DFT results

At the LDA level, orthorhombic VTiGe4 [F222] shows an E_f of -0.39 eV per atom. At the LAK level, tetragonal ZnMg3S4 [P4/mmm] shows an E_f of -1.41 eV per atom. At the WC level, trigonal TiW3NbC5 [P3m1] (remark: doubtful: it includes the strain energy of another functional's geometry) shows an E_f of -0.24 eV per atom. At the LDA level, VPtSi [Pnma] (remark: not the ground state; doubtful) shows an E_f of -0.65 eV per atom. According to LDA, cubic GaSc3O [Pm-3m] has an E_f of -1.78 eV per atom. At the r2SCAN level, orthorhombic TeSO4 [Ima2] shows an E_f of -1.06 eV per atom. At the HSE06 level, monoclinic SnLi2GeSe2S2 [Cm] shows an E_f of -0.80 eV per atom. At the PBEsol level, tetragonal PbCaCl4 [P4/mmm] shows an E_f of -1.82 eV per atom.